K2PbIn2O6 [Cmcm]; DFT (r2SCAN); total magnetic moment per atom: 0.00 Bohr magnetons per atom